DFT results

La2Pd2Sb (P4/mbm, No. 127) by DFT-r2SCAN -> Pd–Pd nearest-neighbor distance 2.73 Å, nearest-neighbour La–Pd distance 2.96 Å, nearest-neighbour Pd–Sb distance 3.05 Å
YCo2Ge2 (I4/mmm, No. 139) by DFT-r2SCAN -> nearest-neighbour Co–Ge distance 2.32 Å, nearest-neighbour Y–Ge distance 3.11 Å
Mg2CuAu9 (P4/mmm, No. 123) by DFT-r2SCAN -> Au–Au nearest-neighbor distance 2.84 Å, nearest-neighbour Cu–Au distance 2.84 Å, nearest-neighbour Mg–Au distance 2.88 Å
Nb3WIr4 (Pmmm, No. 47) by DFT-r2SCAN -> nearest-neighbour Nb–Ir distance 2.74 Å, nearest-neighbour W–Ir distance 2.77 Å
NbSiSb (P4/nmm, No. 129) by DFT-r2SCAN -> Si–Si nearest-neighbor distance 2.58 Å, nearest-neighbour Nb–Si distance 2.68 Å, nearest-neighbour Nb–Sb distance 2.84 Å
GdSb2O4I (P4/mmm, No. 123) by DFT-r2SCAN -> nearest-neighbour Sb–O distance 2.17 Å, nearest-neighbour Gd–O distance 2.40 Å, nearest-neighbour Sb–I distance 3.58 Å
YCrS3 (Pnma, No. 62) by DFT-r2SCAN -> nearest-neighbour Cr–S distance 2.36 Å, nearest-neighbour Y–S distance 2.86 Å
Yb(O2)F2 (C2/m, No. 12) by r2SCAN+rVV10 -> O–O nearest-neighbor distance 1.30 Å, nearest-neighbour Yb–F distance 2.26 Å